{"compound": "ferroelectric orthorhombic hafnia", "system": "fluorine-for-oxygen substitution adjacent to a strontium-for-hafnium substitution, charge 0, spin 1/2, on the O site with 3 Hf at a mean 2.10 Å, about C1 symmetry, nucleus: O with 3 Hf at 2.03 to 2.14 Å, 4.54 Å from the atom with the most spin", "method": "PBEsol on HSE06 geometries", "remark": "this charge is never the stable one; the electron may be partly the host's own", "¹⁷O isotropic hyperfine coupling constant [MHz]": -1.91, "electron–nuclear dipolar coupling constant T for ¹⁷O (A∥ = A_iso + 2T) [MHz]": -4.82, "¹⁷O nuclear quadrupole coupling e²Qq/h [MHz]": 1.15, "∫(ρ↑ − ρ↓) dV over the atom's Voronoi cell [electrons]": 0.030}
{"compound": "aqueous cleavage of the Si-O bond of Si(CH₂CH₂CF₃)(OH)₂-OSiH₃ (a cluster model of a low-k film or a silane's monolayer) by HF with H₃O⁺", "system": "3 additional explicit water molecules, 1 M preassociated etchant, associative pathway", "method": "ωB97M-V/C-PCM//B3LYP-D4", "remark": "this method missed its lab check", "ΔG‡ at 25 °C (maximum rise in G from the reactants or any prior minimum) [kJ/mol]": 79.1, "log10 k (Eyring, per bond, k in s⁻¹, 25 °C, 1 M preassociated etchant)": -1.1}
{"compound": "GaN(0001) carrying 3 Cl per 4 outermost Ga", "system": "one impact of a neutral 25 eV Ar atom, 0° incidence, targeted 0.1 Å from the highest atom, which is Cl, passing 0.13 Å from Cl 2.1 Å over the top and 0.40 Å from Ga level with the top, 0 K slab", "method": "PBEsol on r2SCAN geometries", "remark": "not checked against measurements; one trajectory, not a mean; too near zero to tell its sign", "net energy change of the relaxed slab plus any departed species at rest, relative to the pristine slab and the free projectile [eV]": 0.04}
{"compound": "BN", "space_group": "F-43m", "system": "C on B's site next to C on B's site, charge -1, spin 1/2, about C1 symmetry, nucleus: C with 1 C at 1.45 Å and 3 N at 1.47 to 1.49 Å, part of the defect, 1.45 Å from the atom with the most spin", "method": "PBEsol on HSE06 geometries", "remark": "this charge is never the stable one", "isotropic HFCC for ¹³C [MHz]": -11.9, "¹³C anisotropic hyperfine parameter b (A∥ = a + 2b) [MHz]": -2.84, "∫(ρ↑ − ρ↓) dV over the atom's Voronoi cell [electrons]": 0.018}
{"compound": "amorphous indium gallium zinc oxide with an atomic ratio of In:Ga:Zn = 1:1:2", "system": "Ga atom (bonded to 4 O; 3.91 Å from the defect) at an O vacancy with one H 2.1 Å away (charge -1; as H on metal; the missing O was bonded to 1 Ga and 3 Zn; the metals nearest to the vacant site are Ga at 1.5 Å, Zn at 1.7 Å, Zn at 1.8 Å, Zn at 2.0 Å and Zn at 3.3 Å)", "method": "r2SCAN meta-GGA", "remark": "such values missed their lab check; a learned potential made the glass; it may ionize in a larger cell; metals trap two of the electrons, and in HSE06 such forms are almost never as stable as charge +1", "⁷¹Ga quadrupole coupling C_Q (eQV_zz/h) [MHz]": 14.6, "η (EFG)": 0.73}
{"compound": "HZO", "space_group": "Pc, no. 7", "system": "fluorine-for-oxygen substitution adjacent to a magnesium-for-hafnium substitution, polar orthorhombic phase, Hf and Zr in alternate (001) planes, charge 0, spin 1/2, on the O site with 1 Hf and 2 Zr at a mean 2.11 Å, about C1 symmetry, nucleus: F with 2 Zr at 2.11 to 2.25 Å and 1 Mg at 2.28 Å, part of the defect, 3.03 Å from the atom with the most spin", "method": "r2SCAN on HSE06 geometries", "remark": "this charge is never the stable one", "∫(ρ↑ − ρ↓) dV over the atom's Voronoi cell [electrons]": 0.001}
{"compound": "zircon-type ZrSiO₄", "system": "lanthanum-for-zirconium substitution adjacent to a missing oxygen atom, charge -2, spin 1/2, about Cs symmetry, nucleus: La with 7 O at 2.33 to 2.60 Å, part of the defect, 3.49 Å from the atom with the most spin", "method": "DD-PBE0 on HSE06 geometries", "∫(ρ↑ − ρ↓) dV over the atom's Voronoi cell [electrons]": 0.100}
{"compound": "amorphous Ga-Zn oxide (Ga:Zn = 1:5)", "system": "O atom (bonded to 4 Zn; 3.58 Å from the defect) at an O vacancy holding two H (charge 0; as two H on metals; the missing O was bonded to 2 Ga and 1 Zn; nearest metals Ga at 1.8 Å, Zn at 2.0 Å, Ga at 2.8 Å, Zn at 3.2 Å and Zn at 3.3 Å)", "method": "r2SCAN meta-GGA", "remark": "such values missed their lab check; a learned potential made the glass; includes a lasting rearrangement of the glass", "nuclear quadrupole coupling constant C_Q of ¹⁷O [MHz]": 2.18, "η (EFG)": 0.74}
{"compound": "the reactant complex of the gas-phase oxidative addition CoH(PF3)3 + CH3CH2I → CoH(C2H5)I(PF3)3", "system": "singlet", "method": "ωB97X-D3(BJ)", "ΔS with respect to the free reactants at 298 K and 1 bar [J/(mol K)]": -185.9, "Hirshfeld charge of the first reactant fragment [e]": -0.26}
{"compound": "gaseous IrO(OH)2", "system": "name: dihydroxooxoiridium", "method": "G0W0@ωB97X-D3(BJ)//ωB97X-D3(BJ)", "remark": "not checked against measurements", "binding energy of the occupied level numbered 13 from the HOMO, degenerate sets counted once [eV]": 18.0, "binding energy of the occupied level numbered 14 from the HOMO, degenerate sets counted once [eV]": 29.2, "binding energy of the occupied level numbered 15 from the HOMO, degenerate sets counted once [eV]": 30.1, "binding energy of the occupied level numbered 16 from the HOMO, degenerate sets counted once [eV]": 31.5}
{"compound": "wurtzite AlN", "space_group": "P63mc", "system": "Ga on Al's site next to a vacancy of N, charge +2, spin 1/2, about Cs symmetry, nucleus: Al with 4 N at 1.87 to 1.91 Å, 3.02 Å from the atom with the most spin, mean of 2 alike", "method": "DD-PBE0 on HSE06 geometries", "remark": "rough, as it's sensitive to the k-mesh; the isotropic part lacks core polarization", "isotropic hyperfine parameter a for ²⁷Al [MHz]": 9.46, "²⁷Al anisotropic hyperfine constant b (A∥ = a + 2b) [MHz]": 0.70}
{"compound": "oxidation of the Ge-Ge bond in the Ge(GeH₃)₂(OH)-GeH₃ cluster (a model for germanium) by CH3C(O)OOH in the presence of HF in aqueous medium", "system": "3 additional explicit water molecules, 1 M preassociated etchant, stepwise oxidation", "method": "LC-ωPBE-D3(BJ)/SMD//B3LYP-D4", "remark": "this method missed its lab check; the change with temperature is unreliable; ωB97M-V's barriers for Ge and SiGe are far above those from measured etch rates", "log10 k (Eyring, per bond, k in s⁻¹, 80 °C, 1 M preassociated etchant)": -6.6}